First-principles data

(210)-oriented RuSb surface (space group Pnma) / r2SCAN meta-GGA / workfunction: 4.75 eV
Fe3NaO9Pd2 (space group R-3c) / r2SCAN+U / K_0: 181 GPa
Al4Ge3 (space group Fd-3m) / r2SCAN meta-GGA / ΔE_f: 0.12 eV per atom
Fe3CoB3 (space group Pmc21) / r2SCAN meta-GGA / ΔE_f: -0.25 eV per atom
BaC3Mg2Y2 (space group P-1) / r2SCAN meta-GGA / cell volume per atom: 23.1 Å³/atom
CaN4Ni5 (space group R-3m) / r2SCAN meta-GGA / ΔE_f: 0.01 eV per atom
(20-21)-oriented LiN3Si2 surface (space group P6_1) / r2SCAN meta-GGA (remark: may be polar) / surface formation energy: 2.58 J/m²
(311)-oriented Mn4NbV surface (space group F-43m) / r2SCAN meta-GGA / surface formation energy: 2.07 J/m²